Calculated properties

* Co5 Fe1 (Cmmm): r²SCAN mean atoms-in-molecules (AIM) charge on Fe 0.29 e, mean atoms-in-molecules (AIM) charge on Co -0.06 e
* Re1 Sc2 Si2 (P4/mbm): r²SCAN Sc 3d partial density of states at the Fermi level per eV per Sc atom 0.46, Re 5d partial density of states at the Fermi level per eV per Re atom 0.63, Si 3p partial density of states at the Fermi level per eV per Si atom 0.12
* Cu1 Fe1 Pt6 (P4/mmm): r²SCAN local magnetic moment on Fe 3.55 μ_B
* Ca1 S3 Sn1 (Pnma): r²SCAN me* along b 0.31 m_e, electron effective mass along c 0.84 m_e, electron mass parallel to the a-axis 1.5 m_e